## K2Nd2IrO7 (potassium neodymium iridium oxide) (No. 167)
r²SCAN results
K-projected ⟨ω_ph⟩: 145 1/cm
Nd-projected ⟨ω_ph⟩: 133 1/cm
Ir-projected ⟨ω_ph⟩: 195 1/cm
O-projected ⟨ω_ph⟩: 396 1/cm